- γ-MgH2 (Pbcn), started as Pbcn: RPA@r2SCAN energy difference ΔE vs. the rutile-type polymorph 0.25 meV/atom
- rutile MgF2 (P42/mnm), started as Pnnm: PBEsol+D3(BJ) energy difference ΔE vs. the rutile-type polymorph 0.00 meV/atom